GaAl3P2Bi2 in R3m, +1.5% biaxial strain in the (0001) plane by r2SCAN => strain energy 4.574 meV atom⁻¹, ⟨σ∥⟩ (tension positive) 1.839 GPa
zinc telluride, +1.6% uniaxial strain along [111], other dimensions held by PBEsol+D3(BJ) => strain energy 2.054 meV atom⁻¹, longitudinal stress in uniaxial tension (+) or compression (−) 1.566 GPa
Cd5STe4 in I-4, +3.38% shear strain between [001] and [110] by PET-OMat-S (machine-learned potential) => strain energy 2.379 meV atom⁻¹, shearing stress 0.663 GPa
LaCuO2 in P63/mmc, +1% biaxial strain in the (0001) plane by PET-MAD-S 1.6 (machine-learned potential) => strain energy 1.754 meV atom⁻¹, ⟨σ∥⟩ (tension positive) 1.562 GPa